MgLaPd2Al (space group I-4m2) by HSEsol → cell volume per atom 20 Å3/atom